| Crystal | Space group | System | Method | Remark | Specific surface energy [J/m²] |
|---|---|---|---|---|---|
| (110)-oriented L10 FeNi surface | P4/mmm | 3.5 Å thin film | WC | - | 3.04 |
| SrAg2Te2 | I4/mmm | (100) surface, 8.4 Å film | r2SCAN | - | 0.57 |
| (11-20)-oriented BaIrIn2 surface | R3m | 7.0 Å thin film | PET-MAD-S 1.6 (machine-learned potential) | - | 0.72 |
| BeO | F-43m | (110) surface, 5.4 Å film | Tersoff (force field) | - | 0.89 |
| (001)-oriented BaTiO3 surface | C2/m | 6.0 Å thin film | HISS+SOC | doubtful: it includes the strain energy of another functional's geometry | 0.81 |
| (001)-oriented Ta3Zn2N surface | P4_132 | 6.9 Å thin film | WC | doubtful: it includes the strain energy of another functional's geometry | 2.96 |
| (001)-oriented K2TlCl3 surface | Immm | 6.7 Å thin film | HISS | doubtful: it includes the strain energy of another functional's geometry | 0.28 |
| (100)-oriented MgPbS2 surface | C2/m | 14.0 Å thin film | PBEsol | - | 0.23 |
| Zr3RuZn2 | P-3m1 | (10-10) surface, 8.0 Å film | MACE-MPA-0 (machine-learned potential) | - | 1.63 |
| Sn2Se3 | Pnma | (010) surface, 4.0 Å film | LDA | doubtful: it includes the strain energy of another functional's geometry | 0.31 |
| Ru3RhCo3 | R3m | (11-20) surface, 5.2 Å film | r2SCAN | doubtful | 2.64 |
| (11-20)-oriented Ta2NbSiC4 surface | P3m1 | 4.9 Å thin film | PBEsol | - | 2.05 |
| (100)-oriented Nb5Pd2 surface | I4/mmm | 6.6 Å thin film | r2SCAN | - | 2.57 |
| Nb5Al3 | I4/mcm | (101) surface, 6.8 Å film | r²SCAN+D3(BJ)-ATM | - | 2.50 |
| (10-10)-oriented Zr6CO2 surface | P-31m | 4.9 Å thin film | PBEsol | - | 1.73 |
| (101)-oriented Ca2LaZn3 surface | P4/mmm | 10.3 Å thin film | BEEF-vdW | doubtful: it includes the strain energy of another functional's geometry | 0.91 |
| (11-20)-oriented Rb2RhF6 surface | P-3m1 | 5.9 Å thin film | r²SCAN+D3(BJ) | doubtful: it includes the strain energy of another functional's geometry | 0.43 |
| (101)-oriented MgGa2Te4 surface | I-42m | 5.4 Å thin film | r2SCAN | - | 0.34 |
| (100)-oriented HfCo2Al5 surface | I4/mmm | 7.9 Å thin film | r2SCAN | - | 2.22 |
| LiLa2SbO6 | P21/c | (010) surface, 8.6 Å film | MACE-MPA-0 (machine-learned potential) | - | 1.05 |
| (010)-oriented CuBSSe surface | Cc | 3.6 Å thin film | HSE06 | - | 0.17 |
| (101)-oriented Nb4VGa3 surface | I4/mcm | 11.1 Å thin film | HSE06 | doubtful: it includes the strain energy of another functional's geometry | 2.43 |
| (100)-oriented FePd6Zn5 surface | C2/m | 6.5 Å thin film | PBEsol+SOC | doubtful: it includes the strain energy of another functional's geometry | 1.43 |
| YCu2Zn | Pnma | (100) surface, 10.2 Å film | LDA | doubtful: it includes the strain energy of another functional's geometry | 1.93 |
| (110)-oriented Co4AgAl5 surface | P4/mmm | 4.0 Å thin film | r²SCAN+rVV10 | - | 2.40 |
| (11-20)-oriented InSnBr3 surface | R3c | 8.0 Å thin film | HISS | doubtful: it includes the strain energy of another functional's geometry | 0.04 |
| KAsF6 | R-3m | (11-20) surface, 11.2 Å film | PET-MAD-S 1.6 (machine-learned potential) | - | 0.12 |
| (111)-oriented Ti3Te surface | Pm-3m | 14.1 Å thin film | PET-OMat-S (machine-learned potential) | - | 1.06 |
| (100)-oriented Zr8Au surface | I4/mmm | 14.3 Å thin film | LDA | doubtful: it includes the strain energy of another functional's geometry | 2.14 |
| (110)-oriented InNiSb surface | F-43m | 6.6 Å thin film | HSE06 | doubtful: it includes the strain energy of another functional's geometry | 0.73 |
| Sc4Pd2AuGa | R-3m | (10-10) surface, 4.0 Å film | HSE06 | doubtful: it includes the strain energy of another functional's geometry | 1.42 |
| Ga3N2P | Imm2 | (100) surface, 5.1 Å film | HSE06 | - | 1.18 |